FrRb2SiF7 (space group P4/mbm, #127) by r²SCAN shifted to the HSE06 gap → onset of direct absorption at 1 per μm 7.68 eV, computed onset above band gap 0.45 eV, onset of direct absorption at 10 per μm 9.79 eV, direct absorption at 589 nm 0.00 per μm, efficiency of an ideal solar cell 0.5 μm thick by direct absorption 0.0 %
RbLiThS3 (space group Cmcm, #63) by r²SCAN+rVV10 shifted to the HSE06 gap → onset of direct absorption at 1 per μm 4.02 eV, computed onset above band gap 0.27 eV, onset of direct absorption at 10 per μm 4.25 eV, direct absorption at 589 nm 0.00 per μm, efficiency of an ideal solar cell 0.5 μm thick by direct absorption 0.0 %
K2TlRhCl6 (space group R-3, #148) by r²SCAN+rVV10 shifted to the HSE06 gap → onset of direct absorption at 1 per μm 2.94 eV, computed onset above band gap 0.00 eV, onset of direct absorption at 10 per μm 3.07 eV, direct absorption at 589 nm 0.00 per μm, efficiency of an ideal solar cell 0.5 μm thick by direct absorption 5.3 %
CaBi6V4O20 (space group P-1, #2) by r²SCAN shifted to the HSE06 gap → onset of direct absorption at 1 per μm 4.09 eV, computed onset above band gap 0.10 eV, onset of direct absorption at 10 per μm 4.32 eV, direct absorption at 589 nm 0.00 per μm, efficiency of an ideal solar cell 0.5 μm thick by direct absorption 0.0 %
C5H15B10IO2 (space group P-1, #2) by r²SCAN+rVV10 shifted to the HSE06 gap → onset of direct absorption at 1 per μm 5.03 eV, computed onset above band gap 0.07 eV, onset of direct absorption at 10 per μm 6.10 eV, direct absorption at 589 nm 0.00 per μm, efficiency of an ideal solar cell 0.5 μm thick by direct absorption 0.0 %
Li3PdGa3O8 (space group R-3m, #166) by r²SCAN shifted to the HSE06 gap → onset of direct absorption at 1 per μm 4.37 eV, computed onset above band gap 0.71 eV, onset of direct absorption at 10 per μm 4.75 eV, direct absorption at 589 nm 0.00 per μm, efficiency of an ideal solar cell 0.5 μm thick by direct absorption 0.0 %
NaInF4 (space group P31) by r²SCAN shifted to the HSE06 gap → onset of direct absorption at 1 per μm 6.82 eV, computed onset above band gap 0.26 eV, onset of direct absorption at 10 per μm 7.46 eV, direct absorption at 589 nm 0.00 per μm, efficiency of an ideal solar cell 0.5 μm thick by direct absorption 0.0 %
perovskite dysprosium cobaltite by r²SCAN+U shifted to the HSE06 gap (remark: 4f levels left out) → onset of direct absorption at 1 per μm 3.26 eV, computed onset above band gap 0.11 eV, onset of direct absorption at 10 per μm 3.47 eV, direct absorption at 589 nm 0.00 per μm, efficiency of an ideal solar cell 0.5 μm thick by direct absorption 2.5 %
BaPb2HgF8 (space group Pmmm, #47) by r²SCAN shifted to the HSE06 gap → onset of direct absorption at 1 per μm 4.52 eV, computed onset above band gap 0.50 eV, onset of direct absorption at 10 per μm 4.90 eV, direct absorption at 589 nm 0.00 per μm, efficiency of an ideal solar cell 0.5 μm thick by direct absorption 0.0 %
RbMgInBr6 (space group P-31c, #163) by r²SCAN+rVV10 shifted to the HSE06 gap → onset of direct absorption at 1 per μm 4.16 eV, computed onset above band gap 0.05 eV, onset of direct absorption at 10 per μm 4.42 eV, direct absorption at 589 nm 0.00 per μm, efficiency of an ideal solar cell 0.5 μm thick by direct absorption 0.0 %
Li4NiSi2O7 (space group P1, #1) by r²SCAN+U shifted to the HSE06 gap → onset of direct absorption at 1 per μm 4.78 eV, computed onset above band gap 0.07 eV, onset of direct absorption at 10 per μm 5.73 eV, direct absorption at 589 nm 0.00 per μm, efficiency of an ideal solar cell 0.5 μm thick by direct absorption 0.0 %
MgP6N12H4 (space group Cmce) by r²SCAN shifted to the HSE06 gap → onset of direct absorption at 1 per μm 5.86 eV, computed onset above band gap 0.22 eV, onset of direct absorption at 10 per μm 6.83 eV, direct absorption at 589 nm 0.00 per μm, efficiency of an ideal solar cell 0.5 μm thick by direct absorption 0.0 %
CsPaOS2 (space group P2_1/m, #11) by r²SCAN+rVV10 shifted to the HSE06 gap → onset of direct absorption at 1 per μm 3.61 eV, computed onset above band gap 0.15 eV, onset of direct absorption at 10 per μm 3.70 eV, direct absorption at 589 nm 0.00 per μm, efficiency of an ideal solar cell 0.5 μm thick by direct absorption 0.9 %
Cs3Hg2NiF9 (space group P-3m1, #164) by r²SCAN+U shifted to the HSE06 gap → onset of direct absorption at 1 per μm 4.29 eV, computed onset above band gap 1.24 eV, onset of direct absorption at 10 per μm 5.09 eV, direct absorption at 589 nm 0.00 per μm, efficiency of an ideal solar cell 0.5 μm thick by direct absorption 0.2 %
FrGd2F7 (space group Cmmm, #65) by r²SCAN shifted to the HSE06 gap → onset of direct absorption at 1 per μm 8.67 eV, computed onset above band gap 0.32 eV, onset of direct absorption at 10 per μm 8.84 eV, direct absorption at 589 nm 0.00 per μm, efficiency of an ideal solar cell 0.5 μm thick by direct absorption 0.0 %
KIn(BF4)2 (space group P-3, #147) by r²SCAN shifted to the HSE06 gap → onset of direct absorption at 1 per μm 6.18 eV, computed onset above band gap 0.25 eV, onset of direct absorption at 10 per μm 6.18 eV, direct absorption at 589 nm 0.00 per μm, efficiency of an ideal solar cell 0.5 μm thick by direct absorption 0.0 %
Na2TeBr6 (space group R-3, #148) by r²SCAN+rVV10 shifted to the HSE06 gap → onset of direct absorption at 1 per μm 3.37 eV, computed onset above band gap 0.15 eV, onset of direct absorption at 10 per μm 3.37 eV, direct absorption at 589 nm 0.00 per μm, efficiency of an ideal solar cell 0.5 μm thick by direct absorption 1.8 %
TlEuI3 (space group Cmcm, #63) by r²SCAN+rVV10 shifted to the HSE06 gap → onset of direct absorption at 1 per μm 2.99 eV, computed onset above band gap 0.10 eV, onset of direct absorption at 10 per μm 3.79 eV, direct absorption at 589 nm 0.00 per μm, efficiency of an ideal solar cell 0.5 μm thick by direct absorption 4.6 %
K4SnAs2F14 (space group P-1, #2) by r²SCAN shifted to the HSE06 gap → onset of direct absorption at 1 per μm 6.56 eV, computed onset above band gap 0.13 eV, onset of direct absorption at 10 per μm 6.70 eV, direct absorption at 589 nm 0.00 per μm, efficiency of an ideal solar cell 0.5 μm thick by direct absorption 0.0 %
Ca2VN3 (space group C2/c) by r²SCAN shifted to the HSE06 gap → onset of direct absorption at 1 per μm 2.83 eV, computed onset above band gap 0.08 eV, onset of direct absorption at 10 per μm 2.97 eV, direct absorption at 589 nm 0.00 per μm, efficiency of an ideal solar cell 0.5 μm thick by direct absorption 6.4 %
LuBr2Cl (space group C2, #5) by r²SCAN+rVV10 shifted to the HSE06 gap → onset of direct absorption at 1 per μm 5.56 eV, computed onset above band gap 0.32 eV, onset of direct absorption at 10 per μm 5.88 eV, direct absorption at 589 nm 0.00 per μm, efficiency of an ideal solar cell 0.5 μm thick by direct absorption 0.0 %
PbPtPuO6 (space group P-31c, #163) by r²SCAN shifted to the HSE06 gap → onset of direct absorption at 1 per μm 2.94 eV, computed onset above band gap 0.06 eV, onset of direct absorption at 10 per μm 3.73 eV, direct absorption at 589 nm 0.00 per μm, efficiency of an ideal solar cell 0.5 μm thick by direct absorption 2.9 %
lanthanum oxide (space group R-3, #148) by r²SCAN shifted to the HSE06 gap → onset of direct absorption at 1 per μm 5.50 eV, computed onset above band gap 0.55 eV, onset of direct absorption at 10 per μm 5.65 eV, direct absorption at 589 nm 0.00 per μm, efficiency of an ideal solar cell 0.5 μm thick by direct absorption 0.0 %
RbCaZnBr5 (space group C2/c) by r²SCAN+rVV10 shifted to the HSE06 gap → onset of direct absorption at 1 per μm 5.16 eV, computed onset above band gap 0.07 eV, onset of direct absorption at 10 per μm 5.79 eV, direct absorption at 589 nm 0.00 per μm, efficiency of an ideal solar cell 0.5 μm thick by direct absorption 0.0 %
BaRe2O8·H2O (space group P-1, #2) by r²SCAN shifted to the HSE06 gap → onset of direct absorption at 1 per μm 5.66 eV, computed onset above band gap 0.05 eV, onset of direct absorption at 10 per μm 5.79 eV, direct absorption at 589 nm 0.00 per μm, efficiency of an ideal solar cell 0.5 μm thick by direct absorption 0.0 %
NaLiCaCl4 (space group Imma, #74) by r²SCAN+rVV10 shifted to the HSE06 gap → onset of direct absorption at 1 per μm 7.12 eV, computed onset above band gap 0.22 eV, onset of direct absorption at 10 per μm 7.69 eV, direct absorption at 589 nm 0.00 per μm, efficiency of an ideal solar cell 0.5 μm thick by direct absorption 0.0 %
C5H5BrClN (space group Pca21) by r²SCAN+rVV10 shifted to the HSE06 gap → onset of direct absorption at 1 per μm 4.13 eV, computed onset above band gap 0.07 eV, onset of direct absorption at 10 per μm 4.32 eV, direct absorption at 589 nm 0.00 per μm, efficiency of an ideal solar cell 0.5 μm thick by direct absorption 0.0 %
Ba(PF6)F (space group P-1, #2) by r²SCAN shifted to the HSE06 gap → onset of direct absorption at 1 per μm 9.27 eV, computed onset above band gap 0.59 eV, onset of direct absorption at 10 per μm 10.82 eV, direct absorption at 589 nm 0.00 per μm, efficiency of an ideal solar cell 0.5 μm thick by direct absorption 0.0 %
CsBaPS4 (space group Pnma, #62) by r²SCAN+rVV10 shifted to the HSE06 gap → onset of direct absorption at 1 per μm 4.00 eV, computed onset above band gap 0.62 eV, onset of direct absorption at 10 per μm 4.86 eV, direct absorption at 589 nm 0.00 per μm, efficiency of an ideal solar cell 0.5 μm thick by direct absorption 0.1 %
Cs2Cr4O13 (space group P2_1/c, #14) by r²SCAN shifted to the HSE06 gap → onset of direct absorption at 1 per μm 3.36 eV, computed onset above band gap 0.12 eV, onset of direct absorption at 10 per μm 3.85 eV, direct absorption at 589 nm 0.00 per μm, efficiency of an ideal solar cell 0.5 μm thick by direct absorption 1.4 %
C13H23N3O3 (space group P1, #1) by r²SCAN+rVV10 shifted to the HSE06 gap → onset of direct absorption at 1 per μm 6.20 eV, computed onset above band gap 0.09 eV, onset of direct absorption at 10 per μm 6.23 eV, direct absorption at 589 nm 0.00 per μm, efficiency of an ideal solar cell 0.5 μm thick by direct absorption 0.0 %
PN4H8At (space group P4/nbm) by r²SCAN+rVV10 shifted to the HSE06 gap → onset of direct absorption at 1 per μm 4.56 eV, computed onset above band gap 0.18 eV, onset of direct absorption at 10 per μm 5.72 eV, direct absorption at 589 nm 0.00 per μm, efficiency of an ideal solar cell 0.5 μm thick by direct absorption 0.0 %